Simulation summary

crystal & space group & experiment & functional & enthalpy of formation [eV per atom] \\
\hline
Ba3AlSe4F & I4/mcm & - & GGA-PBE & -2.00 \\
chalcopyrite zinc germanium diarsenide & I-42d & formation enthalpy = -73.2 kJ/mol, or -0.19 eV/atom & r2SCAN+rVV10 & -0.21 \\
Mn4FeSb4 & P-6m2 & - & r²SCAN & -0.12 \\
NaSbF6 (sodium antimony hexafluoride) & Fm-3m & formation enthalpy = -2060 kJ/mol (298 K) & HSE & -2.62 \\
LiBeN & P2_1/c & - & r2SCANh & -1.01 \\
FeCrBr4 & P2_12_12 & - & r2SCAN+U+rVV10 & -0.86 \\
MgFeSiO4 & Imm2 & - & GGA-PBEsol & -2.27 \\
DySCl & P2_1/c & - & GGA-PBE & -2.21 \\